Simulation summary

PrB<sub>6</sub> (praseodymium hexaboride) in Pm-3m; r2SCAN; ε<sub>2</sub>^inter(0.5 eV) 9.0; ε<sub>2</sub>^inter(0.75 eV) 2.3; ε<sub>2</sub>^inter(1 eV) 0.88; ε<sub>2</sub>^inter(1.25 eV) 0.50; ε<sub>2</sub>^inter(1.5 eV) 0.52; ε<sub>2</sub>^inter(2 eV) 0.56
maucherite As<sub>8</sub>Ni<sub>11</sub>; r2SCAN; ε<sub>2</sub>^inter(3 eV) 13; ε<sub>2</sub>^inter(5 eV) 11
YZn<sub>12</sub> in I4/mmm; r2SCAN; ε<sub>2</sub>^inter(3 eV) 19; ε<sub>2</sub>^inter(5 eV) 4.6
TaNbNiP in P21/m; r2SCAN; ε<sub>2</sub>^inter(3 eV) 17; ε<sub>2</sub>^inter(5 eV) 12